{"compound": "rutile GeO2", "space_group": "P42/mnm", "system": "N on O's site, charge 0, spin 1/2, about C2v symmetry, nucleus: Ge with 5 O at 1.86 to 1.92 Å and 1 N at 1.91 Å, 1.91 Å from the atom with the most spin, mean of 2 alike", "method": "r2SCAN on HSE06 geometries", "⁷³Ge NQCC (eQV_zz/h) [MHz]": 32.7, "atomic spin population (Voronoi partitioning) [electrons]": -0.008}